First-principles data

| Formula | Symmetry | Functional | Result |
|---|---|---|---|
| Al2GeSe | I-42d | r2SCAN meta-GGA | r2SCAN-calculated ε_inf 9.22 |
| BaAg2SiTe4 | I-42m | r²SCAN+rVV10 | volume 31.5 Å³/atom |